bare monoclinic WO3(001), ordered monolayer of the thiol C6H6S (R-SH → RS* + H*, R = phenyl, H* on a surface anion), 1.84 molecules per nm², 1 per cell; rev-vdW-DF2 (remark: protons moved, so the layer isn't quite the equation's product); mean number of bonds to the surface 1 per molecule; bond length from the molecule's S to the surface's W 2.87 Å
sphalerite (SZn), S-on-Zn antisite defect (S_Zn), q = -1, point group C1; DFT-r2SCAN (remark: may depend on the cell's size and k-points); bond length S-S (at the defect) 2.086 Å; net spin moment 1 μB
OH-terminated α-cristobalite SiO2(101) with 4.9 OH nm⁻² as single silanols, reaction O-GaMe2* + O → O-GaMe(CH2)* + OH (hydrogen abstraction by a radical; following O-H* + GaMe3 → O-GaMe2* + CH4; the grafted Ga is bonded to one O and one OH of the surface), A_cell = 1.63 nm²; HSE06-D3(BJ)//r²SCAN+rVV10; lowest unoccupied level of the slab (after the step, with any gaseous product gone, relative to vacuum) -3.22 eV
TiO2 in the anatase structure, epitaxial (100) film at -2% misfit strain, orthorhombic Imma; r²SCAN+rVV10 (remark: not checked against measurements); share of O in the valence band edge 0.97; share of Ti in the conduction band edge 0.98
orthorhombic Ba3Ge5 (space group Cmcm), relaxed using the r2SCAN functional, b the shortest axis and c the longest; DFT-r2SCAN; product ρλ of resistivity and mean free path (constant mean free path, along a) 39.3 ×10⁻¹⁶ Ω m²; product ρλ of resistivity and mean free path (constant mean free path, along b) 38.9 ×10⁻¹⁶ Ω m²; product ρλ of resistivity and mean free path (constant mean free path, along c) 32.5 ×10⁻¹⁶ Ω m²; product ρλ of resistivity and mean free path (constant mean free path, from the conductivity's mean over directions) 36.6 ×10⁻¹⁶ Ω m²
CH3CH(CH3)CH2CH(CH3)CH3/Ru(10-15); detailed balance with unit sticking on r²SCAN+rVV10//rev-vdW-DF2 (remark: the same calculation in rev-vdW-DF2 missed its lab check on binding energies); log10 of the desorption rate constant in s⁻¹ (200 °C) 1.6; log10 of the desorption rate constant in s⁻¹ (300 °C) 4.3; log10 of the desorption rate constant in s⁻¹ (400 °C) 6.1
asymmetric (-5 -3 4)/(-3 2 1) boundary between θ-CuAl2 grains misoriented by 31° with oxygen in interstitial boundary sites, site 80 of 88, sorted from most to least stable with an ML potential, 0.91 solute atoms nm⁻²; DFT-PBEsol (remark: not checked against measurements); segregation energy from its most stable site in bulk CuAl2 (negative if bound) 1.60 eV
an extra Zn atom in amorphous ZrO2, charge +2, mean over cells; DFT-r2SCAN (remark: a learned potential made the glass); Bader charge of Zn (at the start of migration) 1.33 e; net spin moment (at the start of migration) 0 μB; distance from Zn to its nearest atom (at the start of migration) 1.94 Å; strain energy of the glass (at the start of migration) 2.11 eV
gas-phase dissociative ionization e⁻ + InCl2(NHtBu) → InCl(NHtBu)⁺ + Cl + 2 e⁻; B2GP-PLYP-D3(BJ)//ωB97X-D3(BJ) (remark: not checked against measurements); thermochemical threshold energy at 0 K 10.74 eV
(Na, Ga)-codoped w-ZnO with Na on 4.17% and Ga on 4.17% of cation sites, fully relaxed, single Zn44Na2Ga2O48 SQS; DFT-PBEsol (remark: not checked against measurements); electromechanical coupling kt² 7.1 %
diamond cubic Si (space group Fd-3m), interstitial C next to interstitial N, charge 0, Cs symmetry, local vibrational mode: the highest of 6, shared by the defect's N and C; PBEsol at r²SCAN's lattice; harmonic wavenumber (64-site cell, one k-point) 1092 cm-1
gaseous SiMe(nPr), name: methyl(propyl)silicon; ωB97M-V//ωB97X-D3(BJ) (remark: not checked against measurements); adiabatic electron affinity 0.37 eV
hexagonal GaN, interstitial Ir (Ir_i), lowest-energy configuration for each charge state; DFT-r2SCAN (remark: not checked against measurements); transition level above valence band (+3/+1) 0.54 eV; pressure coefficient of the transition level's height above the valence band (+3/+1) 16 meV/GPa; pressure coefficient of the transition level's depth below the conduction band (+3/+1) 20 meV/GPa
surface step Ni(CH2CHCH2)* + H* → Ni* + CH3CHCH2* on a NiSi(111) surface terminated by both Ni and Si; rev-vdW-DF2 (remark: this method puts whole depositions too far uphill); reaction energy (each species adsorbed separately) -0.03 eV
intermediate in the aqueous cleavage of the Ge-Si bond of Ge(OSiH3)3-SiH3 (a cluster model of SiGe under its native oxide) by F⁻, 3 further explicit waters, etchant at 1 mol/L, associative path; at this point: adduct; ωB97M-V/SMD//B3LYP-D4; Ge-Si Wiberg bond order (bond to the leaving group) 0.91; intrinsic atomic orbital charge on the central Ge 1.32 e; intrinsic atomic orbital charge on the leaving Si 0.43 e; Ge-F Wiberg bond order (new bond) 0.32
hexagonal CW (space group P-6m2), vacancy-mediated migration of Cu, C-site substitutional–vacancy pair, vacancy also on the C site; optB86b-vdW on r²SCAN geometries (remark: not checked against measurements); solute-vacancy binding energy (positive if they attract) 0.35 eV
amorphous In2O3, H atom (neighbours In at 1.78 Å (which has 3 O), In at 2.10 Å (4 O); nearest O at 2.60 and 2.68 Å) at an O vacancy holding two H (charge 0; as two H on metals; the missing O was bonded to 4 In; nearest metals In at 2.0 Å, In at 2.1 Å, In at 2.9 Å, In at 3.2 Å and In at 3.6 Å); LAK on r²SCAN geometries (remark: such values missed their lab check, which had only other elements; a learned potential made the glass; the structure isn't a minimum in HSE06); quadrupole coupling C_Q of ²H 0.061 MHz; field-gradient asymmetry η 0.21
a-InGaZnO4 (low density, 5.53 g/cc), O atom (bonded to 1 In, 1 Ga and 1 Zn; 3.45 Å from the defect) at an O vacancy holding one H (charge +1; as H on metal; the missing O was bonded to 2 In and 1 Ga; nearest metals In at 2.1 Å, In at 2.2 Å, Ga at 2.9 Å, Zn at 3.8 Å and Zn at 4.1 Å); HSE06 on r²SCAN geometries (remark: such values missed their lab check; a learned potential made the glass); quadrupole coupling C_Q of ¹⁷O 5.70 MHz
(10-14)-oriented MgCl2 surface, reaction Mg* + 2 Cl* + 2 CF3COOH(g) → Mg vacancy + Mg(CF3COO)2(g) + 2 HCl(g) at a top Mg atom (originally bonded to 5 Cl), 1.56 nm² slab cell; rev-vdW-DF2//r²SCAN+rVV10 (remark: r2SCAN+rVV10 missed its lab check on which materials etch); overall reaction energy per atom removed 2.56 eV
gas-phase abstraction Ru(dmbd)(CO)3 + NH2 → Ru(CH3C(CH2)C(CH2)CH2)(CO)3 + NH3, dmbd: 2,3-dimethylbutadiene; ωB97M-V//ωB97X-D3(BJ); Eckart tunneling factor at the highest transition state (100 °C) 8.7; Eckart tunneling factor at the highest transition state (200 °C) 3.8; Eckart tunneling factor at the highest transition state (300 °C) 2.5; Eckart tunneling factor at the highest transition state (400 °C) 1.9
amorphous phase of In-Ga-Zn-O with 1:3:6 cation stoichiometry, Zn atom (neighbours O at 1.94, 1.97, 1.97 and 2.15 Å; nearest metal Ga at 2.73 Å; 2.83 Å from the defect) at an O vacancy (charge +1; the missing O was bonded to 1 In, 1 Ga and 2 Zn; nearest metals Zn at 1.8 Å, Zn at 1.9 Å, Ga at 2.3 Å, In at 2.5 Å and Zn at 2.8 Å); HSE06 on r²SCAN geometries (remark: not checked against measurements; a learned potential made the glass; the isotropic part lacks core polarization; this form is never the stable one in HSE06); isotropic ⁶⁷Zn hyperfine coupling -2.6 MHz; principal ⁶⁷Zn hyperfine value (smallest in size) -0.1 MHz; principal ⁶⁷Zn hyperfine value (middle in size) -3.5 MHz; principal ⁶⁷Zn hyperfine value (largest in size) -4.3 MHz
amorphous Al2O3 on β-Ga2O3(-201), O atom (bonded to 4 Ga at 1.88 to 2.08 Å; 6.0 Å into the β-Ga2O3 from the interface) in a stack; HSE06 ΔSCF (remark: atoms' shifts narrowly missed their lab check; one small model of the interface; the glass has partly ordered); core-level O 1s binding-energy shift (relative to the mean line inside the β-Ga2O3) 0.25 eV
baddeleyite-type HfO2, interstitial C (C_i), overall spin moment 0 μB when the defect charge is +2, 1 μB when it is +1; HSE06 + one-dimensional multiphonon theory (remark: the host also self-traps holes; depends on where the coupling is taken; such values missed their lab check badly, and real capture can be far faster); direct multiphonon capture cross-section at 300 K (hole capture at charge +1) 9.1e-23 cm²; direct multiphonon capture cross-section at 450 K (hole capture at charge +1) 2.5e-21 cm²; direct multiphonon capture coefficient at 300 K (hole capture at charge +1) 6e-16 cm³/s; activation energy of the capture cross-section near 300 K (hole capture at charge +1) 0.20 eV
β-N4Si3, interstitial Au (Au_i), charge 0, spin 1/2, about C3h symmetry, nucleus: Au with 9 N at 2.54 to 2.88 Å and 3 Si at 2.70 Å, part of the defect and with the most spin; DFT-HSE06; net spin on the atom (in its Voronoi cell) 0.445 electrons; net s spin on the atom (in its PAW sphere) 0.379 electrons; net p spin on the atom (in its PAW sphere) 0.002 electrons; net d spin on the atom (in its PAW sphere) -0.003 electrons